r2SCAN+rVV10 run on bare (0001) surface of α-Al2O3, top Al atom (originally bonded to 3 O) carrying 2 OCH3 (the surface has 2 H on its O atoms), lateral cell area of 1.37 nm² finished: q_Bader(Al) = 2.58 e, Σq_Bader over the ligands = -1.73 e, outward movement of the Al atom = 0.95 angstrom, shortest bond distance from the Al atom to the surface = 1.77 angstrom, remaining surface coordination of the Al atom, ligands excluded = 3